crystal & symmetry & system & method & remark & result \\
\hline
ZrCuAgTe$_3$ & C2/m, #12 & - & r2SCAN+rVV10 & - & formation energy -0.59 eV/atom \\
Lu$_{15}$MgO$_{40}$TaTi$_{7}$ & P1, No. 1 & - & r2SCANh & - & density 7.15 g/cm³; energy above competing phases 78 meV/atom \\
Cu7Ga8Se16 & P-4 & - & r2SCAN+rVV10 & - & density 5.55 g/cm³; energy above competing phases -3 meV/atom; cohesive energy 3.68 eV/atom; states at Fermi level 0.27 per eV per atom \\
Mn$_{3}$O$_{8}$Zn$_{2}$ & R$\bar{3}$m, No. 166 & - & r2SCAN+U & the magnetic order is undecided & net magnetic moment 0.00 μB/atom \\
K$_{2}$NaO$_{4}$Sb & P2/c, No. 13 & - & r2SCAN, harmonic & - & lowest optical phonon at Γ (negative if imaginary) by r2SCAN 48 cm⁻¹; highest phonon at Γ without the LO shift by r2SCAN 652 cm⁻¹; lowest phonon among the waves that double the cell (negative if imaginary) by r2SCAN 41 cm⁻¹; most imaginary phonon (negative, or 0 if there is none) by r2SCAN 0 cm⁻¹; top of the phonon spectrum by r2SCAN 668 cm⁻¹; mean phonon frequency by r2SCAN 295 cm⁻¹ \\
Ce$_{7}$Ni$_{2}$O$_{16}$ & Cmmm, No. 65 & - & r2SCAN+U & - & bulk modulus 176 GPa \\
Y4GaTe3 & Cmcm & - & DFT-r2SCAN & - & volume 27.9 Å³/atom \\
K2W6Se3S3 & P-3 & - & r2SCAN+rVV10 & - & bulk modulus 44 GPa \\
GeN$_{31}$Sc$_{33}$ & P4mm, No. 99 & - & DFT-r2SCAN & - & net magnetic moment 0.02 μB/atom \\
Au$_{3}$Mg$_{2}$O$_{6}$Sb & C2/m, No. 12 & - & DFT-HSE06 & - & net magnetic moment 0.00 μB/atom \\
Ni2Pt7 & Immm & - & DFT-r2SCAN & - & density 18.92 g/cm³; energy above competing phases 43 meV/atom; cohesive energy 5.50 eV/atom; states at Fermi level 1.06 per eV per atom \\
SrTe2O7 & P2/c & - & DFT-r2SCAN & - & bulk modulus 58 GPa \\
AlFe$_{6}$Si$_{2}$Ti$_{2}$V & Immm, No. 71 & - & r2SCAN+rVV10 & - & shear modulus 172 GPa; Young's modulus 419 GPa \\
Al$_{2}$In$_{2}$NiPd$_{7}$ & Pm, No. 6 & - & r2SCAN+rVV10 & - & formation energy -0.61 eV/atom \\
BiIn$_{3}$O$_{6}$ & Ia$\bar{3}$, No. 206 & carriers: electrons & DFT-HSE06 & - & least vertical distance from the electrons' band to the next, near its edge, in HSE06, up to 5 eV 0.78 eV \\
Ca2RhNbO6 & P21/c & - & DFT-HSE06 & - & volume 11.6 Å³/atom \\
Ca$_{4}$MgS$_{5}$ & I4/m, No. 87 & - & DD-r2SCANH & - & excess of the least direct gap over the band gap by DD-r2SCANH 0.54 eV \\
ordered Na$_{0.5}$Li$_{0.5}$Ba$_{1.5}$Ca$_{2.5}$B$_{3}$N$_{6}$ & Cm, No. 8 & - & DFT-r2SCAN & - & net magnetic moment 0.00 μB/atom \\
P$_{4}$Si$_{2}$W & R3m, No. 160 & - & DD-r2SCANH with spin-orbit coupling & - & calculated band gap 0.81 eV \\
C$_{5}$H$_{6}$O$_{2}$N$_{2}$ & Ibam, No. 72 & - & DFT-HSE06 & - & calculated least direct gap 4.48 eV \\
Bi$_{2}$CrO$_{14}$V$_{2}$W & P$\bar{1}$, No. 2 & - & G₀W₀@r2SCAN & - & calculated band gap by G0W0 2.57 eV \\
O$_{3}$ScY & P6$_{3}$cm, No. 185 & - & DFT-r2SCAN & - & volume 13.4 Å³/atom \\
AlCu$_{4}$Ni$_{7}$ & Pmmm, No. 47 & - & DFT-r2SCAN & - & volume 10.9 Å³/atom \\
β-NaFeO2-type GaLiS$_{2}$ & - & - & DD-RSH-CAM with spin-orbit coupling & - & calculated excess of the least direct gap over the band gap by DD-RSH-CAM 0.00 eV \\
ordered IrSb$_{0.5}$P$_{1.5}$ & P2$_{1}$, No. 4 & - & DFT-HSE06 & - & calculated band gap 1.23 eV \\
Ba$_{3}$Bi$_{4}$O$_{12}$ & Im$\bar{3}$m, No. 229 & (100)-oriented surface & DFT-r2SCAN & - & surface energy 0.73 J/m2 \\
AlCa$_{2}$FeO$_{6}$ & P2$_{1}$/c, No. 14 & - & r2SCAN+U & - & formation energy -2.61 eV/atom \\
Ag$_{2}$CaF$_{6}$Mg & P2$_{1}$/c, No. 14 & - & r2SCAN+rVV10 & - & formation energy -2.88 eV/atom \\
SiO2 & R-3m & - & DD-r2SCANH & - & excess of the least direct gap over the band gap by DD-r2SCANH 0.00 eV \\
Sr6ZrO8 & Fm-3m & - & PBE0 & - & calculated least direct gap 6.05 eV; density 4.76 g/cm³; energy above competing phases 8 meV/atom \\
Hg2ZnTeSe2 & I-4m2 & - & DFT-HSE06 & - & calculated band gap 0.32 eV \\
CaMg$_{2}$N$_{2}$ & P$\bar{3}$m1, No. 164 & - & DFT-r2SCAN & - & electronic permittivity by r2SCAN 5.16 \\